free-standing (111)-cut slab of CaF₂-type CeO₂ (Fm-3m) containing 5 cation planes, surface loading of 3 H₂O for every 51 Å² of each face by PBEsol on r2SCAN+rVV10 geometries (remark: not checked against measurements) => energy relative to the bulk cubic (fluorite, Fm-3m) phase and free H2O at 0 K 58.2 meV per cation